Calculated properties

crystal	space group	theory	remark	result	measured
Mn₂O₅Sn₂	Cmcm, No. 63	r2SCAN+U+rVV10	-	largest atom-resolved magnetic moment 4.19 μ_B; saturation magnetization 0.00 T; E(lowest non-FM order) − E(FM) -58 meV per magnetic atom	-
Fe₄SiV₂Zn	P4/mmm, No. 123	r²SCAN	-	largest atom-resolved magnetic moment 2.01 μ_B; saturation magnetization 0.00 T; abs(P(EF)) 0.00 %; E(lowest non-FM order) − E(FM) -7 meV per magnetic atom	-
Mo₃O₅	P3̄, No. 147	r2SCAN+U	-	largest atom-resolved magnetic moment 1.68 μ_B; saturation magnetization 0.00 T	-
As₃BaMn₃Ni	P4/nmm, No. 129	r²SCAN	-	largest atom-resolved magnetic moment 3.92 μ_B; saturation magnetization 0.00 T; abs(P(EF)) 0.00 %; E(lowest non-FM order) − E(FM) -345 meV per magnetic atom	-
NiRh2O4	I41md	r2SCAN+U	-	largest atom-resolved magnetic moment 1.63 μ_B; saturation magnetization 0.00 T; E(lowest non-FM order) − E(FM) -1 meV per magnetic atom	-
ordered LaFe₂Sn₀.₅Ge₁.₅	Amm2, No. 38	GGA-PBEsol	-	largest atom-resolved magnetic moment 1.57 μ_B; saturation magnetization 0.00 T; abs(P(EF)) 0.00 %; E(lowest non-FM order) − E(FM) -27 meV per magnetic atom	-
vanadium sesquioxide	Ibca, No. 73	r2SCAN+U	-	largest atom-resolved magnetic moment 1.54 μ_B; saturation magnetization 0.00 T; E(lowest non-FM order) − E(FM) -3 meV per magnetic atom	V2O3 (phase not stated): ordered moment = 1.2 μB (for V, antiferromagnetic phase)
FeMn₃	P4/mmm, No. 123	r²SCAN	-	largest atom-resolved magnetic moment 3.78 μ_B; saturation magnetization 1.10 T; abs(P(EF)) 76 %; E(lowest non-FM order) − E(FM) -156 meV per magnetic atom	-
ordered FeGe₀.₇₅Si₀.₂₅	R3, No. 146	r²SCAN	-	largest atom-resolved magnetic moment 1.89 μ_B; saturation magnetization 0.00 T; abs(P(EF)) 0.00 %; E(lowest non-FM order) − E(FM) -25 meV per magnetic atom	-
CEuNi₃Sm₄	Pmmm, No. 47	r²SCAN	4f moments left out	largest atom-resolved magnetic moment 6.86 μ_B; saturation magnetization 0.00 T; abs(P(EF)) 0.00 %; E(lowest non-FM order) − E(FM) -14 meV per magnetic atom	-
Ga₈Mn₂Pd	P4/mmm, No. 123	r²SCAN	-	largest atom-resolved magnetic moment 2.48 μ_B; saturation magnetization 0.02 T; abs(P(EF)) 11 %; E(lowest non-FM order) − E(FM) -182 meV per magnetic atom	-
NaLiTi3(CN2)3N2	Cm	r²SCAN	-	largest atom-resolved magnetic moment 0.46 μ_B; saturation magnetization 0.13 T; abs(P(EF)) 100 %; E(lowest non-FM order) − E(FM) 6 meV per magnetic atom	-
Cl₇TlYbZn	P1̄, No. 2	r²SCAN	the magnetic order is undecided	largest atom-resolved magnetic moment 0.86 μ_B; saturation magnetization 0.04 T; abs(P(EF)) 72 %; E(lowest non-FM order) − E(FM) 0.0 meV per magnetic atom	-
CoF₇Sn	Pnna, No. 52	r2SCAN+U+rVV10	-	largest atom-resolved magnetic moment 3.15 μ_B; saturation magnetization 0.00 T; E(lowest non-FM order) − E(FM) -35 meV per magnetic atom	-
NV₃Zn	R3̄m, No. 166	r²SCAN	-	largest atom-resolved magnetic moment 1.02 μ_B; saturation magnetization 0.00 T; abs(P(EF)) 0.00 %; E(lowest non-FM order) − E(FM) -30 meV per magnetic atom	-
FeNi₂O₆Os	R3, No. 146	r2SCAN+U	-	largest atom-resolved magnetic moment 3.86 μ_B; saturation magnetization 0.23 T; E(lowest non-FM order) − E(FM) -10 meV per magnetic atom	-
La₂O₇Re₂	Cmc2₁, No. 36	HSE06	-	largest atom-resolved magnetic moment 1.31 μ_B; saturation magnetization 0.00 T; E(lowest non-FM order) − E(FM) -337 meV per magnetic atom	-
calcite-type chromium borate	-	r2SCAN+U	the magnetic order is undecided	largest atom-resolved magnetic moment 2.49 μ_B; saturation magnetization 0.81 T; E(lowest non-FM order) − E(FM) 0.0 meV per magnetic atom	-
Fe₂O₅SiSr	C2/c, No. 15	r2SCAN+U	-	largest atom-resolved magnetic moment 3.33 μ_B; saturation magnetization 0.00 T; E(lowest non-FM order) − E(FM) -39 meV per magnetic atom	-
CaTe₅Ti₂	Cm, No. 8	r²SCAN	the magnetic order is undecided	largest atom-resolved magnetic moment 0.43 μ_B; saturation magnetization 0.01 T; abs(P(EF)) 14 %; E(lowest non-FM order) − E(FM) 0.0 meV per magnetic atom	-
KV2Te2	I4/mmm	r2SCAN+rVV10	-	largest atom-resolved magnetic moment 1.88 μ_B; saturation magnetization 0.00 T; abs(P(EF)) 0.00 %; E(lowest non-FM order) − E(FM) -115 meV per magnetic atom	-
FeGaLiNb	F4̄3m, No. 216	GGA-PBEsol	-	largest atom-resolved magnetic moment 0.90 μ_B; saturation magnetization 0.20 T; abs(P(EF)) 39 %; E(lowest non-FM order) − E(FM) 9 meV per magnetic atom	-
Co₂FeNZr₃	Fd3̄m, No. 227	r²SCAN	-	largest atom-resolved magnetic moment 2.90 μ_B; saturation magnetization 0.52 T; abs(P(EF)) 17 %; E(lowest non-FM order) − E(FM) 152 meV per magnetic atom	-
Sc2Co3Ru	R-3m	r²SCAN	-	largest atom-resolved magnetic moment 1.71 μ_B; saturation magnetization 0.60 T; abs(P(EF)) 54 %	-